Calculated properties

At the r²SCAN-D4//rev-vdW-DF2 level, solid Ru(C5Me5)(C6H5BN) (C6H5BN has SMILES N#CB1C=CC=C[CH-]1) (P21/c molecular crystal with 4 formula units in the primitive unit cell) (remark: the same calculation in rev-vdW-DF2 missed its lab check on differences between like compounds) shows a static sublimation energy (no vibrations) of 119.1 kJ/mol, a sublimation enthalpy at 298 K (estimated as the static energy minus 2RT) of 114.2 kJ/mol and a D4 dispersion part of the static sublimation energy of 65.5 kJ/mol.

According to PBE0-D4//rev-vdW-DF2, solid Co2Sn2(Me)6(C2)(CO)6 (C2 has SMILES [C-]#[C-]) (molecular crystal, space group P-1, 2 formula units per primitive cell) (remark: the same calculation in rev-vdW-DF2 missed its lab check on differences between like compounds) has a static sublimation energy (no vibrations) of 114.9 kJ/mol, a sublimation enthalpy at 298 K (estimated as the static energy minus 2RT) of 110.0 kJ/mol and a D4 dispersion part of the static sublimation energy of 132.5 kJ/mol.

At the PBE0-D4//rev-vdW-DF2 level, solid W(C6H5O)6 (C6H5O has SMILES [O-]c1ccccc1) (P21/c molecular crystal with 4 formula units in the primitive unit cell) (remark: the same calculation in rev-vdW-DF2 missed its lab check on differences between like compounds) shows a static sublimation energy (no vibrations) of 198.3 kJ/mol, a sublimation enthalpy at 298 K (estimated as the static energy minus 2RT) of 193.3 kJ/mol and a D4 dispersion part of the static sublimation energy of 225.8 kJ/mol.

At the r²SCAN-D4//rev-vdW-DF2 level, the sublimation Zr2(C6H15NSi)2(NMe2)4(s) → Zr2(C6H15NSi)2(NMe2)4(g) (C6H15NSi has SMILES CC(C)(C)[Si](C)(C)[N-2]) (P21/c molecular crystal with 2 formula units in the primitive unit cell) (remark: the same calculation in rev-vdW-DF2 missed its lab check on differences between like compounds) shows a static sublimation energy (no vibrations) of 136.5 kJ/mol, a sublimation enthalpy at 298 K of 133.4 kJ/mol and a D4 dispersion part of the static sublimation energy of 97.6 kJ/mol.

According to rev-vdW-DF2, solid Ru(cod)(C6H4F2) (C6H4F2 has SMILES Fc1ccc(F)cc1) (molecular crystal, P212121, Z = 4 (primitive cell)) (remark: this method missed its lab check on differences between like compounds; this functional's sublimation energies depend on the pseudopotentials) has a static sublimation energy (no vibrations) of 105.0 kJ/mol, a sublimation enthalpy at 298 K (estimated as the static energy minus 2RT) of 100.0 kJ/mol, an energy to separate the crystal into unrelaxed molecules of 106.3 kJ/mol and an energy change of a free molecule on relaxing from its shape in the crystal of -1.3 kJ/mol.

According to r²SCAN-D4//rev-vdW-DF2, solid Sn(C10H18P2) (C10H18P2 has SMILES CC(C)(C)C1=PC(C(C)(C)C)=P1) (C2/c molecular crystal with 2 formula units in the primitive unit cell) (remark: the same calculation in rev-vdW-DF2 missed its lab check on differences between like compounds) has a static sublimation energy (no vibrations) of 92.1 kJ/mol, a sublimation enthalpy at 298 K of 89.0 kJ/mol and a D4 dispersion part of the static sublimation energy of 63.8 kJ/mol.

At the r²SCAN+rVV10//rev-vdW-DF2 level, crystalline Al(C₂H₇N)H₃ (C₂H₇N SMILES: CNC) (P21/c molecular crystal with 4 formula units in the primitive unit cell) (remark: the same calculation in rev-vdW-DF2 missed its lab check on differences between like compounds) shows a static sublimation energy (no vibrations) of 93.6 kJ/mol and a sublimation enthalpy at 298 K of 87.7 kJ/mol.

According to rev-vdW-DF2, the sublimation 1/2 Cu2(C15H28N3)2(s) → CuC15H28N3(g) (C15H28N3 has SMILES CN(C)C(=NC1CCCCC1)[N-]C1CCCCC1) (P1̄ molecular crystal with 2 formula units in the primitive unit cell) (remark: this method missed its lab check on differences between like compounds; this functional's sublimation energies depend on the pseudopotentials) has a static sublimation energy (no vibrations) of 323.9 kJ/mol and a sublimation enthalpy at 298 K (estimated as the static energy minus 2RT) of 318.9 kJ/mol.

At the r²SCAN+rVV10//rev-vdW-DF2 level, the vaporization of solid HfCl₄ to HfCl₄(g) (chain compound of P2/c symmetry, 2 formula units per primitive unit cell) (remark: the same calculation in rev-vdW-DF2 missed its lab check on differences between like compounds) shows a static sublimation energy (no vibrations) of 108.9 kJ/mol and a sublimation enthalpy at 298 K of 104.0 kJ/mol.

At the rev-vdW-DF2 level, solid C9H18N3O6Sb (SMILES CN(C)C(=O)[O][Sb]([O]C(=O)N(C)C)[O]C(=O)N(C)C) (P21/c molecular crystal with 4 formula units in the primitive unit cell) (remark: this method missed its lab check on differences between like compounds; this functional's sublimation energies depend on the pseudopotentials) shows a static sublimation energy (no vibrations) of 149.0 kJ/mol, a sublimation enthalpy at 298 K (estimated as the static energy minus 2RT) of 144.1 kJ/mol, an energy to separate the crystal into unrelaxed molecules of 188.8 kJ/mol and an energy change of a free molecule on relaxing from its shape in the crystal of -39.8 kJ/mol.

According to PBE0-D4//rev-vdW-DF2, the sublimation 1/2 Ga2(NHtBu)2H4(s) → GaC4H12N(g) (molecular crystal, space group Pccn, 4 formula units per primitive cell) (remark: the same calculation in rev-vdW-DF2 missed its lab check on differences between like compounds) has a static sublimation energy (no vibrations) of 150.1 kJ/mol and a sublimation enthalpy at 298 K (estimated as the static energy minus 2RT) of 145.2 kJ/mol.

At the r²SCAN-D4//rev-vdW-DF2 level, the GeH₄ crystal (molecular crystal, P212121, Z = 4 (primitive cell)) (remark: the same calculation in rev-vdW-DF2 missed its lab check on differences between like compounds) shows a static sublimation energy (no vibrations) of 17.4 kJ/mol, a sublimation enthalpy at 298 K of 12.7 kJ/mol and a D4 dispersion part of the static sublimation energy of 10.5 kJ/mol.